Computed values

monoclinic CsKCuAs in P2_1/m, #11 was studied in r2SCAN+rVV10, where its CBM effective mass equals 0.40 m₀.
monoclinic NaCr3S5 in C2/m, #12 was studied in r2SCAN, where its CBM effective mass equals 2.30 m₀.